Computed values

Q: What does r²SCAN-D4/SMD//B3LYP-D4 with no outer waters and a literature proton hydration energy give for the aqueous protolysis reaction [Cr(C3H4N2)(H2O)5]³⁺ ⇄ [Cr(C3H4N2)(OH)(H2O)4]²⁺ + H⁺ (ligand, in any protonation state: imidazole) (remark: the same calculation in ωB97M-V/SMD missed its lab check; the method's mean absolute error on like measurements is 4.0 log units)?
A: The pKa value at 25 °C is -3.9.

Q: What does PBE0-D3(BJ)/SMD//B3LYP-D4 with no outer waters and a literature proton hydration energy give for the aqueous speciation reaction [SbCl(OH)2] + H2O = [SbCl(OH)3]^- + H^+ (remark: the same calculation in ωB97M-V/SMD missed its lab check; the method's mean absolute error on like measurements is 4.1 log units)?
A: The pKa value at 25 °C is 7.3.

Task: estimate the ωB97M-V/C-PCM//B3LYP-D4 with no outer waters and a literature proton hydration energy result for the formation of neutral [InF2(OH)(H2O)3] and H⁺ from the [InF2(H2O)4]⁺ cation in water (remark: the same calculation in ωB97M-V/SMD missed its lab check; a structure keeps a stray imaginary mode).
Answer: pKa value at 25 °C 0.0

Q: What does DLPNO-CCSD(T)/CBS//B3LYP-D4 plus ωB97M-V/SMD solvation with no outer waters and a literature proton hydration energy give for the formation of neutral [Al(C6H5O7)(H2O)3] and H⁺ from the [Al(C6H6O7)(H2O)3]⁺ cation in water (ligand, in any protonation state: citrate) (remark: the same calculation in ωB97M-V/SMD missed its lab check; the method's mean absolute error on like measurements is 4.4 log units)?
A: The pKa value at 25 °C is -0.1.